Ni7Ga2O10 in P-1, triclinic / HSE06 hybrid DFT / calculated smallest valence-to-conduction band separation at the same k-point 4.11 eV / calculated density 6.53 g/cc / energy above the convex hull of competing phases 61 meV per atom
BeHgSi2As4 in I-4, tetragonal / HSE06 hybrid DFT / calculated smallest valence-to-conduction band separation at the same k-point 1.87 eV / calculated density 5.51 g/cc
K8Ba7Nb8TeS32 in P1, triclinic / r2SCAN meta-GGA / calculated smallest valence-to-conduction band separation at the same k-point 1.61 eV / calculated energy gap including spin-orbit interaction 1.62 eV
Ca4BiI5 in C2/m / r²SCAN+rVV10 / calculated smallest valence-to-conduction band separation at the same k-point 1.63 eV